crystal & space group & method & result \\
\hline
monoclinic Y2V4Al3C3 & No. 15 & r²SCAN & maximum ρλ over the transport axes 30.6 ×10⁻¹⁶ Ω m² \\
rhombohedral Zn3Ga4 & No. 148 & r²SCAN & maximum ρλ over the transport axes 9.22 ×10⁻¹⁶ Ω m² \\
hexagonal AgZn3Al3 & No. 176 & r²SCAN & maximum ρλ over the transport axes 10.7 ×10⁻¹⁶ Ω m² \\
tetragonal Ni2CuZn & No. 123 & r²SCAN & maximum ρλ over the transport axes 8.47 ×10⁻¹⁶ Ω m² \\
monoclinic CoMn2S4 & No. 12 & r²SCAN & maximum ρλ over the transport axes 54.5 ×10⁻¹⁶ Ω m²; transport spin polarisation 100 % \\
Mg16MoAl12 & R3m & r²SCAN & maximum ρλ over the transport axes 34.1 ×10⁻¹⁶ Ω m²; transport spin polarisation -11 % \\
tetragonal Sc5SnSi2 & No. 140 & r²SCAN & maximum ρλ over the transport axes 27.5 ×10⁻¹⁶ Ω m²; transport spin polarisation 18 % \\
Na2AcPaSe4 & P2/m & r²SCAN+rVV10 & maximum ρλ over the transport axes 520 ×10⁻¹⁶ Ω m² \\
Y2Ru3Ga4 & Fmmm & r²SCAN & maximum ρλ over the transport axes 22.9 ×10⁻¹⁶ Ω m² \\
tetragonal BaSr3Nb4O12 & No. 123 & r²SCAN & maximum ρλ over the transport axes 15.1 ×10⁻¹⁶ Ω m² \\
tetragonal Nb4VRu & No. 123 & r²SCAN & maximum ρλ over the transport axes 15.6 ×10⁻¹⁶ Ω m² \\
monoclinic Co2NiPd8 & No. 12 & r²SCAN & maximum ρλ over the transport axes 15.9 ×10⁻¹⁶ Ω m²; transport spin polarisation 43 % \\
tetragonal Nb2Pt9Zn & No. 123 & r²SCAN & maximum ρλ over the transport axes 49.7 ×10⁻¹⁶ Ω m² \\
monoclinic Cu5Te2Se2 & No. 12 & r²SCAN & maximum ρλ over the transport axes 34.5 ×10⁻¹⁶ Ω m² \\
tetragonal FeCo2Ni9 & No. 123 & r²SCAN & maximum ρλ over the transport axes 8.55 ×10⁻¹⁶ Ω m²; transport spin polarisation 63 % \\
monoclinic YZnGa3 & No. 5 & r²SCAN & maximum ρλ over the transport axes 32.1 ×10⁻¹⁶ Ω m² \\